Computed values

* tungsten molybdenum nitride (WMoN2) (space group #156), (11-20) face, slab thickness = 8.8 Å: GGA-PBEsol DOS within ~0.2 eV of EF 0.564 states/eV per atom
* tin germanide (SnGe3) (space group #156), (11-20) face, 6.2 Å slab, dangling bonds saturated with H: GGA-PBEsol EA 3.23 eV